formula, case, theory, remark, ⁷¹Ga quadrupolar coupling constant C_Q [MHz]
amorphous In-Ga-O with In:Ga = 1:5, "Ga atom (bonded to 3 O and 1 H; to 4 O without the defect; 1.68 Å from the defect) at an O vacancy holding two H (charge 0; as two H on metals; the missing O was bonded to 3 Ga; nearest metals Ga at 1.9 Å, Ga at 2.0 Å, Ga at 2.1 Å, Ga at 3.7 Å and Ga at 3.9 Å)", HSE06 on r2SCAN geometries, such values missed their lab check; a learned potential made the glass, -24.8
amorphous In-Ga oxide (In:Ga = 1:1), "Ga atom (bonded to 5 O; 3.27 Å from the defect) at an O vacancy holding two H (charge 0; as two H on metals; the missing O was bonded to 2 In and 2 Ga; nearest metals Ga at 2.2 Å, Ga at 2.2 Å, In at 2.3 Å, In at 2.8 Å and In at 3.4 Å)", HSE06 on r2SCAN geometries, such values missed their lab check; a learned potential made the glass, 8.1